1. FeNiP6 in C2/m, interstitial He: r²SCAN (remark: in a cell of 16 atoms) binding energy of one added He atom -0.23 eV, volume that one added He atom takes up 1.2 Å³
2. cubic AlNiSc2 in Fm-3m, no. 225, spin-restricted: r²SCAN+rVV10 volume 17.5 Å³/atom